Simulation summary

r2SCAN run on tetragonal TiVN2 in P4/nmm, no. 129 finished: density = 5.69 g/cm³, cohesive energy = 6.33 eV/atom, states at Fermi level = 0.444 per eV per atom
r2SCAN run on tetragonal RhTi4N3 in I4mm, no. 107 finished: density = 6.38 g/cm³, energy above competing phases = 85 meV/atom, cohesive energy = 6.41 eV/atom, states at Fermi level = 0.48 per eV per atom
r2SCAN run on MgSnP2 in Pca21 finished: density = 3.41 g/cm³, energy above competing phases = -8 meV/atom, cohesive energy = 3.35 eV/atom
r²SCAN+rVV10 run on monoclinic ScInSb2 in Pc, no. 7 finished: density = 5.75 g/cm³, energy above competing phases = 68 meV/atom, cohesive energy = 3.71 eV/atom, states at Fermi level = 0.17 per eV per atom